DFT results

With HSE06, we obtain for TaRh [Cmmm] an average band velocity magnitude at EF of 5.994 10⁵ m/s.

With HSE06, we obtain for CaAl2 [R-3m] (remark: doubtful) an average band velocity magnitude at EF of 9.876 10⁵ m/s.